DFT results

## TiN(111), with a full layer of O in the places of the next N, and H on one O in three, surface Ti atom (bonded to 2 O and 3 N, and to O of the adsorbate; 1.1 Å below the adsorbate-free surface's top heavy atom; one of 2 alike) beside adsorbed atomic O, coverage 1.08 per nm²
r2SCAN ΔSCF on r2SCAN+rVV10 geometries results
remark: its lab check passed, but had no case like this; an idealized termination; its calibration, in a metal, may not carry over; a bond of the surface opens
Fermi-referenced Ti 2p3/2 XPS binding energy calibrated to a single measured peak: 455.15 eV

## clean (001)-oriented C54 TiSi2 surface, surface Ti atom (bonded to 8 Si, and to O of the adsorbate; 0.1 Å above the adsorbate-free surface's top heavy atom) beside intact adsorbed O2, coverage 0.64 × 10¹⁴ cm⁻²
PBEsol ΔSCF on r2SCAN+rVV10 geometries results
remark: its lab check passed, but had no case like this; the thin slab distorts; the surface is metastable, as it has a lower form; its calibration, in a metal, may not carry over; at best metastable, as a reacted form is lower
Fermi-referenced Ti 2p3/2 XPS binding energy calibrated to a single measured peak: 454.13 eV